First-principles data

Au$_{2}$As$_{2}$SeS in Pc
functional: r2SCAN+D3(BJ)
remark: doubtful: the cell and its end members may not have kept one structure
mixing enthalpy with respect to Pca21 AuAsS and Pca21 AuAsSe: 0.678 meV per atom